Task: estimate the r2SCAN result for Pd₄GeSi₃ (Pm).
Answer: DOS within ~0.4 eV of EF 0.266 states/eV per atom

Task: estimate the LDA result for a neutral Ni-on-Ge antisite (Ni_Ge) in yttrium nickel germanide YNiGe (Pnma) (cell size N_atoms = 24).
Answer: DOS within ~0.4 eV of EF 0.649 states/eV per atom

Task: estimate the r2SCAN+SOC result for a substitutional Ag impurity at the Pt site (Ag_Pt) (next to 12 Pt) in MgPt₇ intermetallic (Fm3̄m) (1/28 substitution).
Answer: DOS within ~0.4 eV of EF 0.916 states/eV per atom

Task: estimate the HISS result for Cl substituting for S (2-fold site) in InAlS2 (C2/m) (1 in 16).
Answer: DOS within ~0.4 eV of EF 0.048 states/eV per atom

Task: estimate the WC result for Ta₅W₃ intermetallic (P4/mmm).
Answer: DOS within ~0.4 eV of EF 0.901 states/eV per atom

Task: estimate the HSE06 result for a neutral Zn-on-Sc antisite in ScPt2Zn2Ga2 (R-3m) (28-atom cell).
Answer: DOS within ~0.4 eV of EF 0.309 states/eV per atom

Q: What does TM give for a substitutional Ca impurity at the Ti site (Ca_Ti) in 1T-titanium diselenide (1/9 substitution) (remark: doubtful: the average over energy may be far from the value at the Fermi level itself, and can even change the other way)?
A: The DOS within ~0.4 eV of EF is 0.287 states/eV per atom.

Q: What does LDA give for Ni₂LaSbC (Cmcm)?
A: The DOS within ~0.4 eV of EF is 0.749 states/eV per atom.